- orthorhombic ZrNi5B2(100) in Immm, thickness t = 6.7 Å: HSE03 work function φ 4.35 eV
- Sn5As4P in I4/mmm, (100) surface, 8.0 Å film: DFT-HSE06 work function φ 4.94 eV
- hexagonal ThNiAl(10-10) in P-62m, thickness t = 6.0 Å: DFT-r2SCAN work function φ 2.86 eV
- tetragonal Zr4FeGa(110) in P4/mcc, thickness t = 4.6 Å: r²SCAN+rVV10 work function φ 3.47 eV
- orthorhombic LaRuIn4(001) in Pmma, thickness t = 22.2 Å: DFT-r2SCAN work function φ 3.33 eV
- tetragonal Sc5Sb4S(100) in I4/mmm, thickness t = 4.0 Å: DFT-r2SCAN work function φ 3.87 eV
- hexagonal RhAl3(11-20) in P6_3/mmc, thickness t = 10.6 Å: r²SCAN+D3(BJ) work function φ 4.60 eV
- tetragonal Hf2PdH2(101) in I4/mmm, thickness t = 9.2 Å: r²SCAN+SOC work function φ 3.66 eV
- MgHf2Ni2 in P4/mbm, (100) surface, 10.8 Å film: DFT-PBEsol work function φ 3.88 eV
- tetragonal MgNi2P2(100) in I4/mmm, thickness t = 11.5 Å: DFT (LDA) work function φ 4.66 eV
- tetragonal Cs2IrClBr5(100) in I4mm, thickness t = 11.0 Å: DFT-r2SCAN work function φ 6.06 eV
- rhombohedral Ti3Nb2Al2(0001) in R-3m, thickness t = 13.3 Å: rev-vdW-DF2 work function φ 3.38 eV
- orthorhombic Nb11Mo(010) in Cmmm, thickness t = 6.9 Å: DFT-HSE06 work function φ 4.72 eV
- RuRh, (10-11) film, about 9 Å thick ({20-21} on the underlying hexagonal axes), with Ni for the outermost Rh: DFT-HSE06 work function φ 4.69 eV
- SnBiSe3 in P21/m, (010) surface, 6.0 Å film: DFT-r2SCAN work function φ 5.03 eV
- MgPdF4, thin film exposing the (010) face, film thickness ca. 13 Å, Miller indices {110} referred to the underlying tetragonal lattice: DFT-r2SCAN work function φ 6.39 eV
- rhombohedral V4W(10-11) in R-3m, thickness t = 10.6 Å: DFT (LDA) work function φ 3.98 eV
- tetragonal PdCuIn4(100) in I422, thickness t = 6.6 Å: r²SCAN+SOC work function φ 4.21 eV
- SrRuGa in P4/nmm, (101) surface, 11.3 Å film: DFT-HSE06 work function φ 3.77 eV
- Mg3Pt7, (100) film, about 14 Å thick ({110} on the underlying cubic axes), with Zn for the outermost Mg: DFT-HSE06 work function φ 4.95 eV
- hexagonal Mg3La(0001) in P6_3/mmc, thickness t = 7.9 Å: vdW-DF-C09 work function φ 2.48 eV
- orthorhombic Nb3MoRu(110) in Cmcm, thickness t = 8.7 Å: DFT-PBEsol work function φ 3.98 eV
- cubic MgRuNiAl(110) in F-43m, thickness t = 12.6 Å: DFT-HSE06 work function φ 4.38 eV
- tungsten(IV) selenide, Sc_W in a sheet, with 25% scandium: DFT-PBEsol work function φ 5.31 eV
- monoclinic PdNi2Sn4(110) in C2/m, thickness t = 11.6 Å: r²SCAN+rVV10 work function φ 4.59 eV
- LuCuAl in P-62m, (10-10) surface, 12.1 Å film: DFT-PBEsol work function φ 3.46 eV
- tetragonal Zr6MoRh(100) in I4/mmm, thickness t = 7.0 Å: DFT-PBEsol work function φ 4.05 eV
- rhombohedral KRhSe2(11-20) in R-3m, thickness t = 5.8 Å: TASK work function φ 3.23 eV
- orthorhombic CaPdIn2(001) in Cmcm, thickness t = 3.9 Å: DFT-PBEsol work function φ 3.73 eV
- cubic Y2CuGa(110) in Fm-3m, thickness t = 9.9 Å: optB88-vdW work function φ 3.67 eV
- CeOsSi3 in I4mm, (100) surface, 6.2 Å film: r²SCAN+rVV10 work function φ 4.27 eV
- CaZnPb, thin film exposing the (10-10) face, thickness of about 12 Å, with substitution of the outermost Zn by Hg: DFT-PBEsol work function φ 4.30 eV